Simulation summary

2H-AlCuO2 [P63/mmc], tellurium at the copper position (Te_Cu), 1/8 substitution
functional: PET-OMat-S (machine-learned potential)
ΔE_sub: 0.73 eV